First-principles data

According to r2SCAN+rVV10, Hg<sub>5</sub>N<sub>4</sub> in No. 12 has a computed band gap of 0.13 eV.

At the HSE06 hybrid DFT level, Na3UCl7 in P1 shows a computed band gap of 3.21 eV.

At the HSE06 hybrid DFT level, YRu<sub>2</sub>IrC in No. 123 shows a computed band gap of 0.00 eV.

According to HSE06 hybrid DFT, HoCrTeO<sub>6</sub> in No. 163 (remark: 4f levels left out) has a computed band gap of 4.48 eV.

According to HSE06 hybrid DFT, ordered Mg<sub>0.75</sub>Zn<sub>0.25</sub>O in No. 221 has a computed band gap of 4.21 eV.

According to HSE06 hybrid DFT, Cu<sub>2</sub>TiS<sub>3</sub> in No. 12 has a computed band gap of 1.03 eV.

According to r2SCAN+rVV10, Rb<sub>2</sub>LiLuSb<sub>2</sub> in No. 72 has a computed band gap of 1.42 eV.

At the HSE06 hybrid DFT level, NaLaIn2Cl6 in R3 shows a computed band gap of 4.38 eV.

According to r2SCAN+U+rVV10, Pb<sub>2</sub>CuCl<sub>6</sub> in No. 14 has a computed band gap of 1.42 eV.

According to HSE06 hybrid DFT, Ba<sub>2</sub>TbInS<sub>5</sub> in No. 36 (remark: 4f levels left out) has a computed band gap of 2.70 eV.

At the r2SCAN meta-GGA level, SrZn<sub>4</sub>Ga<sub>2</sub> in No. 65 shows a computed band gap of 0.00 eV.

According to HSE06 hybrid DFT, zircon-type PbThV<sub>2</sub>O<sub>8</sub> in No. 119 has a computed band gap of 3.41 eV.

According to HSE06 hybrid DFT, Tl<sub>3</sub>ThNp<sub>2</sub>Te<sub>6</sub> in No. 12 has a computed band gap of 0.00 eV.

At the HSE06 hybrid DFT level, Ba<sub>4</sub>SnSb<sub>4</sub> in No. 137 shows a computed band gap of 0.39 eV.

According to HSE06 hybrid DFT, AgFeF<sub>5</sub> in No. 15 has a computed band gap of 2.79 eV.

According to r2SCAN meta-GGA, CoPtSn<sub>4</sub> in No. 166 has a computed band gap of 0.00 eV.

At the r2SCAN meta-GGA level, Chevrel-phase LuMo<sub>6</sub>Se<sub>8</sub> shows a computed band gap of 0.00 eV. Experiment gives LuMo6Se8 (R-3) a band gap of 0 eV (PbMo6S8 type, a metal, no gap).

At the HSE06 hybrid DFT level, CsRbAgP in Ama2 shows a computed band gap of 1.73 eV.

At the r2SCAN meta-GGA level, Cs<sub>3</sub>Li<sub>2</sub>F<sub>6</sub> in No. 139 shows a computed band gap of 0.00 eV.

At the HSE06 hybrid DFT level, KPaS<sub>3</sub> in No. 148 shows a computed band gap of 2.93 eV.

According to HSE06 hybrid DFT, EuY(BO<sub>3</sub>)<sub>2</sub> in No. 148 has a computed band gap of 3.02 eV.

At the HSE06 hybrid DFT level, ZnPdP<sub>2</sub>O<sub>7</sub> in No. 74 shows a computed band gap of 2.06 eV.

According to r2SCAN meta-GGA, Ti<sub>2</sub>CuAu<sub>2</sub> in No. 12 has a computed band gap of 0.00 eV.

At the HSE06 hybrid DFT level, NiIr2 in Pnma shows a computed band gap of 0.00 eV.